Calculated properties

* monoclinic RbAg3Te2 (No. 12), Vac_Te^× defect, Te-rich growth conditions: r²SCAN+rVV10 ΔEf 1.74 eV
* (010)-oriented orthorhombic LiAlSe2 surface (No. 33): r²SCAN surface energy 0.50 J m-2
* (101)-oriented orthorhombic Ce2Ni3Si5 surface (No. 72), slab: large: r²SCAN meta-GGA (r2SCAN) adsorption energy for *H -0.29 eV, meta-GGA (r2SCAN) adsorption energy for *S -1.71 eV, difference in adsorption energies (H minus S) at the r²SCAN level 1.42 eV
* (01-15)-oriented rhombohedral Tm4N3Se surface (No. 166): r²SCAN vacuum work function 3.33 eV
* triclinic Ca8Cr7AsF40 (No. 2): r²SCAN+U mass per unit volume 3.14 g cm⁻³, energy above the lowest-energy combination of other phases 34 meV atom⁻¹
* (100)-oriented fcc La surface: r²SCAN+rVV10 surface energy 0.85 J m-2
* Si3Te4 (R-3m): r²SCAN+rVV10 magnetization M 0.00 μB per atom
* FeB-type YCu (Pnma), (012) surface: r²SCAN vacuum work function 3.16 eV
* trigonal Bi4GeTe7 (No. 164): HSE06+D3 magnetization M 0.00 μB per atom
* (114)-oriented tetragonal Fe2Ni5Al surface (No. 139), slab: large: learned potential, on a structure that it relaxed and DFT didn't machine-learning force field (MLFF) adsorption energy ΔE_ads of Cl at a geometry relaxed only with the MLFF -1.68 eV, OH adsorption energy E_ads by machine-learned force field (MLFF-optimised geometry, not re-optimised with DFT) -0.78 eV, Cl adsorption energy minus OH adsorption energy from a machine-learned potential (geometry optimised with that potential, not DFT) -0.895 eV
* (10-10)-oriented hexagonal LuRhSn surface (No. 189): r²SCAN surface energy 1.48 J m-2
* AgIn24As7Se48 (P1): r²SCAN+rVV10 rigidity modulus 9 GPa, modulus of elasticity in tension 25 GPa
* cubic Hf6Pd7Al16 (No. 225): r²SCAN+rVV10 bulk modulus K 146 GPa
* tetragonal Y2Bi (No. 139): r²SCAN volume 29.8 Å³/atom
* MgHf3N4 (Pm-3m): PBEsol bulk modulus K 259 GPa
* tetragonal Ag3InGa2Se6 (No. 82), Mg_i defect: r²SCAN+rVV10, against HSE06's band edges donor level below the CBM 0.16 eV, ionization energy of the deepest defect level, measured from the nearer band edge 0.16 eV
* (110)-oriented orthorhombic Ti2NbGa surface (No. 63): the study of adsorption in HSE06+D4 (starting from r²SCAN's structures) oxygen adsorption energy E_ads at the HSE06-D4 level -3.32 eV
* half-Heusler TaRuSb: r²SCANh calculated E_gap 1.36 eV
* LaSb3O9 (Cmcm): r²SCAN+rVV10 calculated E_gap 2.51 eV
* CrGeSbO6 (P42nm): r²SCAN+U volume 10.3 Å³/atom
* orthorhombic NbMo3B4 (No. 38): r²SCAN magnetization M 0.00 μB per atom
* orthorhombic Co3Pd5 (No. 65): r²SCAN mass per unit volume 10.72 g cm⁻³, energy above the lowest-energy combination of other phases 46 meV atom⁻¹, atomization energy per atom 4.31 eV atom⁻¹, electronic DOS g(EF) 0.65 per eV per atom
* GaAl3As4 (P-43m): r²SCAN mass per unit volume 4.10 g cm⁻³, energy above the lowest-energy combination of other phases 3 meV atom⁻¹, atomization energy per atom 3.71 eV atom⁻¹
* cubic K3AsSe3 (No. 198): r²SCAN+rVV10 volume 31.9 Å³/atom